At the hybrid DFT (HSE06) level, $\mathrm{Br_{At}}$ in Ca$_{2}$SbAt (space group R-3m) (1 in every 7 substituted) (remark: doubtful: it includes the strain energy of another functional's geometry) shows a substitution energy E$_{sub}$ of -0.20 eV. According to DFT-PBEsol, $\mathrm{N_{O}}$ (site 4 of 5) in LiHFeAsO$_{5}$ (space group P-1) (1 in every 20 substituted) (remark: not the ground state; doubtful: the cells may be in different spin or electronic states, so their differences needn't come from the stated change) has a substitution energy E$_{sub}$ of 3.40 eV.